MoSTe (R3m, #160), at 1 GPa / PBE+D3(BJ) / lattice constant a: 3.313 Å / unit-cell edge length c: 18.73 Å / ρ_calc: 7.150 g/cm3 / mean nearest-neighbour distance: 2.511 Å / min. S–1NN distance: 2.411 Å / maximum distance from S to its first-shell neighbors: 2.411 Å
Fe₄RuPd (Cmme, #67) / DFT (PBE) / lattice constant a: 2.911 Å / cell length b: 4.293 Å / unit-cell edge length c: 24.93 Å / ρ_calc: 9.185 g/cm3 / mean nearest-neighbour distance: 2.476 Å
MoTiS₂Se₂ (P3m1, #156), +1.5% uniaxial strain along [11-20] / PBE+D3(BJ) / lattice constant a: 3.289 Å / unit-cell edge length c: 24.30 Å / ρ_calc: 5.287 g/cm3 / mean nearest-neighbour distance: 2.462 Å / min. S–1NN distance: 2.397 Å / maximum distance from S to its first-shell neighbors: 2.432 Å
SnGeSi₅C₅ (Cm, #8), -1% biaxial strain in the (001) plane / r2SCAN meta-GGA / lattice constant a: 16.54 Å / cell length b: 2.940 Å / unit-cell edge length c: 10.18 Å / ρ_calc: 3.277 g/cm3 / mean nearest-neighbour distance: 1.852 Å / min. Si–1NN distance: 1.737 Å
WTaSe₄ (Pmmn, #59), +2% uniaxial strain along [001] / PBE+D3(BJ) / lattice constant a: 3.340 Å / cell length b: 12.63 Å / unit-cell edge length c: 5.927 Å / ρ_calc: 9.044 g/cm3 / mean nearest-neighbour distance: 2.558 Å / min. Se–1NN distance: 2.551 Å; vs experimental value: unstrained W0.50Ta0.50Se2 (alloy, CdCl2 type, R-3m): density = 8.999 g/cm³ (powder, X-ray density)
Ga₂InScN₄ (Pm, #6), +4.5% uniaxial strain along [100] / DFT (PBE) / lattice constant a: 5.615 Å / cell length b: 3.344 Å / unit-cell edge length c: 5.856 Å / ρ_calc: 5.365 g/cm3 / mean nearest-neighbour distance: 2.018 Å / min. Ga–1NN distance: 1.959 Å
Mn₂LiGe₃ (I4₁/amd, #141) / DFT (PBE) / lattice constant a: 3.626 Å / unit-cell edge length c: 25.73 Å
TaS₂ (R-3m, #166) / PBE+D3(BJ) / lattice constant a: 3.329 Å / unit-cell edge length c: 17.83 Å / ρ_calc: 7.136 g/cm3 / mean nearest-neighbour distance: 2.466 Å; vs experimental value: TaS2 (phase not stated): density = 6.86 g/cm³